When Zr3VTe8 (R-3m, No. 166) is calculated with DFT-LDA, the net moment is 0.12 μB per atom. We ran BEEF-vdW on a (010)-oriented surface of NiAsS (nickel arsenic sulfide) (Pca2_1, No. 29) (16.8 Å film) and found that its work function is 5.08 eV.